Computed values

r2SCAN+rVV10 predicts that a top Ag atom (originally bonded to 4 Cl) carrying 1 CF3COO (the surface has 1 Cl fewer) on AgCl(100) (1.81 nm² cell) (remark: the whole slab distorted, so it may not be the real surface) has a Bader partial charge on the silver atom of 0.60 e, a total ligand charge from Bader analysis of -0.79 e, an outward displacement of the Ag atom of -0.04 Å, a minimum bond length of the Ag atom to the surface of 2.51 Å and a number of bonds anchoring the silver atom to the surface that remain of 3.

r2SCAN+rVV10 gives substitutional silver on the tungsten site (AgW) in 2H-WSe₂ a Q_Bader(Ag), q = +1 of 0.32 e, a Q_Bader(Ag), q = 0 of 0.31 e, a Q_Bader(Ag), q = -1 of 0.29 e and a Q_Bader(Ag), q = -2 of 0.29 e.

DFT (r2SCAN) predicts that substitutional silver on the zinc site (AgZn) in B4 ZnO has a Q_Bader(Ag), q = -1 of 0.54 e.

DFT (r2SCAN) gives Ag on C's site in C (Fd-3m) (remark: this charge state isn't settled) a Q_Bader(Ag), q = +1 of 0.62 e.

DFT (r2SCAN) gives interstitial Ag in beta-Ga2O3 (C2/m) a Q_Bader(Ag), q = +3 of 1.21 e, a Q_Bader(Ag), q = +2 of 0.85 e and a Q_Bader(Ag), q = +1 of 0.52 e.

DFT (r2SCAN) gives an interstitial silver atom (Agᵢ) in HfO₂ (Pca2₁) (remark: this charge state isn't settled) a Q_Bader(Ag), q = -3 of -0.50 e.